Task: estimate the r²SCAN result for a neutral N vacancy in Sc2ZnN (Cmcm).
Answer: change in net magnetic moment per vacancy 0.00 μB

Task: estimate the r²SCAN+rVV10 result for a neutral Pb vacancy in CaPbSe2 (P4/mmm).
Answer: change in net magnetic moment per vacancy 0.00 μB

Q: What does r²SCAN+rVV10 give for the point defect V_Mg (q = 0) in BeMgSe2 (I-42d, tetragonal)?
A: The change in net magnetic moment per vacancy is 0.00 μB.

Task: estimate the r²SCAN+rVV10 result for a neutral Se vacancy in Ag2CdSiTe2Se2 (Fmm2).
Answer: change in net magnetic moment per vacancy 0.00 μB

Q: What does r²SCAN give for the point defect V_Nb (q = 0) in GaNb7 (Im-3m, cubic)?
A: The change in net magnetic moment per vacancy is 0.00 μB.

Task: estimate the r²SCAN result for the point defect V_N (q = 0) in Hf2N3Zr2 (C2/m, monoclinic).
Answer: change in net magnetic moment per vacancy 0.00 μB

Q: What does r²SCAN give for the point defect V_N (q = 0) in Ca3N3Ni4Si4 (I4/mmm, tetragonal)?
A: The change in net magnetic moment per vacancy is 0.00 μB.

Task: estimate the r²SCAN+rVV10 result for the point defect V_Te (q = 0) in Ag3Hg2In3Te8 (P-4, tetragonal).
Answer: change in net magnetic moment per vacancy 0.00 μB